{"formula": "a free-standing (011) film of 8 cation layers cut from polar orthorhombic (Pca21) HfO2", "case": "polar axis c, with 1 NH3 taken up on each face per 37 Å² cell", "xc": "one-shot HSE06 on r2SCAN+rVV10 orbitals and geometries", "remark": "not checked against measurements; it may have no barrier to the lower form; sensitive to the arrangement of H; only metastable; the k-mesh can miss a band edge", "electron affinity (EA) based on the bulk conduction band edge, on the face with positive polarisation charge [eV]": -0.06, "electron affinity χ of the negatively poled surface, referenced to the bulk conduction band minimum [eV]": 2.35}
{"formula": "Pca2_1 Hf₀.₅Zr₀.₅O₂ (101) slab in vacuum (8 cation layers)", "case": "polar axis: c, ordering: alternate Hf and Zr planes, adsorbate loading per face: 4 H₂O per 37 Å²", "xc": "one-shot HSE06 on r2SCAN+rVV10 orbitals and geometries", "remark": "not checked against measurements; it may have no barrier to the lower form; some molecules are loosely bound and turn easily; sensitive to the arrangement of H; only metastable; the k-mesh can miss a band edge", "electron affinity (EA) based on the bulk conduction band edge, on the face with positive polarisation charge [eV]": -0.56, "electron affinity χ of the negatively poled surface, referenced to the bulk conduction band minimum [eV]": 1.68}
{"formula": "substrate-free ZrO₂ film 6 cation layers thick, cut parallel to the (100) plane of the monoclinic P21/c crystal", "case": "clean slab", "xc": "r2SCAN+rVV10", "remark": "not checked against measurements; the k-mesh can miss a band edge", "Eea relative to the bulk conduction-band edge (mean of both sides) [eV]": 3.64}